TiSi2, (001) film, about 9 Å thick, with Ta for the outermost Ti
functional: LDA
electronic DOS in a window of about ±0.2 eV centered on the Fermi energy: 0.717 states/eV per atom

tetragonal Sc4InN5 in I4/mmm
functional: PET-OMat-S+D3(BJ) (machine-learned potential)
E_form: -1.66 eV per atom

rhombohedral Ti2Pt2GeSi in R3m, neutral Ti-on-Pt antisite (Ti_Pt) (next to 3 Ge, 1 Si and 4 Ti), 24-atom supercell, elemental reference states
functional: PBEsol
formation energy: 4.67 eV

Nb2CSn MAX phase in P63/mmc, B substituting for C, 1 in 8
functional: PBEsol
electronic DOS in a window of about ±0.4 eV centered on the Fermi energy: 0.486 states/eV per atom

Mg2CdZnO4 in P4mm, (110) surface, 6.6 Å film
functional: PBE
mean distance to the closest neighbouring atom: 2.101 Å
height difference between the highest and lowest nuclei in the film: 4.892 Å
shortest interatomic contact: 2.036 Å

monoclinic Cu3Al2InO6 in C2/m
functional: MACE-MPA-0 (machine-learned potential)
E_form: -1.86 eV per atom

orthorhombic Zn4SeTe3 in Amm2, neutral Te-on-Se antisite (Te_Se), 32-atom supercell, elemental reference states
functional: PET-OMat-S (machine-learned potential)
formation energy: 0.33 eV

triclinic Li3Ga2AlSO5 in P1
functional: WC
electron effective mass m*: 0.38 m_e